MoW2SeS5, isolated sheet | GFN1-xTB (tight binding) (remark: doubtful: the cell and its end members may not have kept one structure) | mixing energy relative to isostructural Mo3SeS5 and W3SeS5 sheets: -1.812 meV per atom